DFT results

Task: estimate the DFT-r2SCAN result for TiNbVSn (space group F-43m).
Answer: DOS at the Fermi level (SOC included) 0.08 per eV per atom

Q: What does r2SCAN+U give for tetragonal GeO4V (space group #82)?
A: The average volume of germanium atoms by Bader partitioning is 8.3 Å³, the average volume of vanadium atoms by Bader partitioning is 8.6 Å³ and the average volume of oxygen atoms by Bader partitioning is 19.4 Å³.

Q: What does DFT-HSE06 give for orthorhombic F7FrHg2 (space group #65)?
A: The size of the largest magnetic moment inside any mercury atomic sphere is 0.32 μ_B and the size of the largest magnetic moment inside any fluorine atomic sphere is 0.25 μ_B.

Task: estimate the DFT-r2SCAN result for Y2OSe2 (space group Ibam).
Answer: bulk modulus B 86 GPa

Q: What does r2SCAN+rVV10 give for monoclinic C6H7IO3 (space group #4)?
A: The effective mass of holes in the b direction is 1.7 m0, the hole effective mass mh* at 9° from [001] is 2.5 m0 and the hole effective mass mh* at 9° from the (100) normal is 6.4 m0.

Q: What does r2SCAN with spin–orbit coupling give for triclinic C20H39N5O7 (space group #1)?
A: The Eg (r2SCAN+SOC) is 4.80 eV.

Q: What does r2SCAN+rVV10 give for orthorhombic Bi3Zr (space group #63)?
A: The atomic volume is 27.8 Å³ per atom.

Task: estimate the DFT-r2SCAN result for Sr2MgGe2O7 (space group P-421m).
Answer: 4s orbital population per Ge atom (occupied states) 0.5, occupied Ge 4s band center relative to the valence band maximum -6.07 eV, 4p orbital population per Ge atom (occupied states) 1.0, occupied Ge 4p band center relative to the valence band maximum -3.10 eV, 2p orbital population per O atom (occupied states) 5.2 and occupied O 2p band center relative to the valence band maximum -1.43 eV